Computed values

| Crystal | System | Functional | Remark | Distance of the departing oxygen atom from the attacked strontium atom [angstrom] | Distance of the molecule's fluorine atom from the attacked strontium atom [angstrom] | Internuclear distance r from the transferred H to the F of the attacking molecule [angstrom] | O···H distance (leaving atom to transferred atom) [angstrom] |
|---|---|---|---|---|---|---|---|
| amorphous SrTiO3 | reaction Sr-O + HF → Sr-F + H-O of one molecule with one Sr-O bond, at one 2.65 Å bond picked as typical, with the attacked Sr bonded to 7 O, and the leaving O to 1 Ti and 3 Sr at angles of 101°, 116° and 125° to the bond, in the product | r²SCAN+rVV10 | a learned potential made the glass; other bonds change too; the molecule falls apart with no barrier | 3.75 | 2.42 | 1.54 | 0.99 |